When Al on Ti's site in Ba4PtTi2O10 (space group Cmce) (in the growth that favours it most) is calculated with r2SCAN with HSE06 band edges, the ΔH_f (E_F = E_VBM + E_g/2) is -0.29 eV.
We ran DFT-r2SCAN on Ce1 N2 Pa1 Se1 (space group Cm) and found that its formation energy relative to the convex hull is 0.0 meV atom⁻¹, its energy of cohesion is 6.55 eV atom⁻¹, its calculated density is 7.84 g/cm^3 and its SOC-corrected formation energy is -2.075 eV atom⁻¹.
We ran DFT-r2SCAN on Ir1 Mn3 Nb2 (space group C2) and found that its average net Bader charge per Nb atom is 0.90 e, its average net Bader charge per Mn atom is 0.04 e and its average net Bader charge per Ir atom is -1.94 e.
When the 189Os Mössbauer spectrum of Cs2OsCl4F2 (space group I4/mmm) is calculated with r2SCAN+rVV10, the eQV_zz(Os) is 18.97 mm/s, the zz component of the Os electric-field-gradient tensor in its principal axis system is 26.6 ×10²¹ V/m² and the (V_xx − V_yy)/V_zz at the Os site is 0.00.
When the 193Ir Mössbauer parameters of Ga2 Ir1 Ti5 (space group I4/mmm) is calculated with DFT-r2SCAN, the electric quadrupole splitting at the iridium nucleus is 3.82 mm/s, the zz component of the Ir electric-field-gradient tensor in its principal axis system is 24.8 ×10²¹ V/m² and the (V_xx − V_yy)/V_zz at the Ir site is 0.00.
We ran r2SCAN+U on F6 Na1 Ni1 Rb2 (space group I4/mmm) and found that its average volume per atom is 14.5 Å³/atom.
We ran HSE06+SOC on AlAs0.75Sb0.25/AlAs0.4375Sb0.5625 on InP(001) and found that its conduction band step from the first layer to the second layer is 0.158 eV.
When MnAuBr4 (space group P-1) is calculated with r2SCAN+U+rVV10, the conduction-band density-of-states effective mass is 3.2 m0, the N_c at 300 K is 1.4e+20 per cm³, the energy offset of the next same-spin conduction band is 0.00 eV, the hole effective mass m_p* is 2.2 m0, the hole density-of-states effective mass is 5.0 m0 and the effective valence band density of states (300 K) is 2.8e+20 per cm³.
We ran DFT-r2SCAN on the 193Ir Mössbauer parameters of Ir2 La3 Zn4 (space group C2/m) and found that its electric quadrupole splitting at the iridium nucleus is 4.90 mm/s, its zz component of the Ir electric-field-gradient tensor in its principal axis system is 27.8 ×10²¹ V/m² and its (V_xx − V_yy)/V_zz at the Ir site is 0.97.
When Au1 La6 Zn5 (space group Immm) is calculated with DFT-r2SCAN, the zz component of the Au electric-field-gradient tensor in its principal axis system is 4.46 ×10²¹ V/m², the (V_xx − V_yy)/V_zz at the Au site is 0.70, the Au quadrupolar coupling constant C_Q (absolute value) is 59.0 MHz and the highest ν_NQR(Au) is 31.8 MHz.
When AgFeGe2O6 (space group C2/c) is calculated with DFT-r2SCAN, the critical temperature for antiferromagnetic order is 38 K, the mean-field ordering temperature is 109 K, the θ_CW is -152 K, the spin-wave bandwidth is 14 meV, the fastest spin-wave speed is 5.6 km s⁻¹ and the velocity of the slowest spin waves is 1.1 km s⁻¹.
We ran r2SCAN+rVV10 with HSE06 band edges on tetragonal In2S3(001)/cubic CsPbCl3(100) (remark: this method missed its lab check) and found that its conduction band step from the substrate to the film is -0.36 eV.